{"formula": "NaCa", "sg": "Pm-3m, no. 221", "xc": "r²SCAN", "bandwidth of hyperbolic dispersion [eV]": 0.00, "plasma energy (minimum over polarisation directions) [eV]": 5.43}
{"formula": "AuGaAl", "sg": "F-43m", "xc": "r²SCAN", "bandwidth of hyperbolic dispersion [eV]": 0.00, "CIELAB chroma": 25, "CIE L*": 68, "a*": 22, "CIE b*": -13, "plasma energy (minimum over polarisation directions) [eV]": 8.00}